{"formula": "Ni3Pt2", "sg": "P2_1/m, No. 11", "xc": "r2SCAN", "net spin magnetisation including spin-orbit coupling [μB per formula unit]": 2.91}
{"formula": "MoCo2Pt", "sg": "I-4m2, No. 119", "xc": "r2SCAN", "net spin magnetisation including spin-orbit coupling [μB per formula unit]": 2.77}
{"formula": "Ni8ZnSn2", "sg": "Immm, No. 71", "xc": "r2SCAN", "net spin magnetisation including spin-orbit coupling [μB per formula unit]": 1.76}
{"formula": "K2LaPu3O12", "sg": "C2/m, No. 12", "xc": "r²SCAN+U", "net spin magnetisation including spin-orbit coupling [μB per formula unit]": 2.82}
{"formula": "U2N3H", "sg": "C2/m", "xc": "r2SCAN", "net spin magnetisation including spin-orbit coupling [μB per formula unit]": 1.70}
{"formula": "K2Na2IO6", "sg": "C2/m", "xc": "r2SCAN", "net spin magnetisation including spin-orbit coupling [μB per formula unit]": 1.00}
{"formula": "Bi16O25", "sg": "I-42m, No. 121", "xc": "r2SCAN", "net spin magnetisation including spin-orbit coupling [μB per formula unit]": 1.99}
{"formula": "Ba4RhSn", "sg": "C2/c, No. 15", "xc": "r2SCAN", "net spin magnetisation including spin-orbit coupling [μB per formula unit]": 0.90}
{"formula": "Ba5Si2Te", "sg": "I4/mcm", "xc": "r2SCAN", "net spin magnetisation including spin-orbit coupling [μB per formula unit]": 1.31}
{"formula": "Sc9Te2", "sg": "Cmc2_1, No. 36", "xc": "r2SCAN", "net spin magnetisation including spin-orbit coupling [μB per formula unit]": 0.09}
{"formula": "Ca6Au2In", "sg": "Immm", "xc": "r2SCAN", "net spin magnetisation including spin-orbit coupling [μB per formula unit]": 0.04}
{"formula": "Ca8In2Sn", "sg": "C2/m", "xc": "r2SCAN", "net spin magnetisation including spin-orbit coupling [μB per formula unit]": 0.83}
{"formula": "Ni12AgSb3", "sg": "P4/mmm, No. 123", "xc": "r2SCAN", "net spin magnetisation including spin-orbit coupling [μB per formula unit]": 1.36}
{"formula": "Np3Rh4P4", "sg": "Immm, No. 71", "xc": "r2SCAN", "net spin magnetisation including spin-orbit coupling [μB per formula unit]": 3.58}
{"formula": "Tl2Fe2O7", "sg": "R-3m, No. 166", "xc": "r²SCAN+U", "net spin magnetisation including spin-orbit coupling [μB per formula unit]": 7.98}
{"formula": "Ti2Co3Sn", "sg": "P-3m1, No. 164", "xc": "r2SCAN", "net spin magnetisation including spin-orbit coupling [μB per formula unit]": 3.00}